When monoclinic Rh4Fe3Cr2 (space group C2/m, #12) is calculated with r2SCAN, the magnetization is 0.42 T and the degree of spin polarisation at the Fermi energy is -36 %.

We ran r2SCAN on trigonal W2GdCsO8 (space group P-3m1, #164) and found that its magnetization is 0.31 T.

We ran r2SCAN on Ag4ZnF7 (space group C2/m) and found that its magnetization is 0.072 T and its degree of spin polarisation at the Fermi energy is -81 %.

We ran r2SCAN on monoclinic MnCrHf (space group Pm, #6) and found that its magnetization is 0.017 T and its degree of spin polarisation at the Fermi energy is 14 %.

When cubic Cs2LiFeC6N6 (space group Fm-3m, #225) is calculated with r2SCAN, the magnetization is 0.040 T.

We ran r2SCAN+U on monoclinic PuCaGe2O7 (space group C2, #5) and found that its magnetization is 0.29 T.

We ran r2SCAN+rVV10 on monoclinic TaEuCsS4 (space group P2_1/m, #11) and found that its magnetization is 0.39 T.

When trigonal Fe2YBa3O9 (space group P-3m1, #164) is calculated with r2SCAN+U, the magnetization is 0.40 T and the degree of spin polarisation at the Fermi energy is 92 %.